Simulation summary

r2SCAN+rVV10//rev-vdW-DF2 predicts that the reaction CH2C(C)C(CH2)O* → CH2CO* + CH2CC* on Ru(10-11) (remark: not checked against measurements) has a reaction energy at infinite separation of the adsorbed species of -0.28 eV.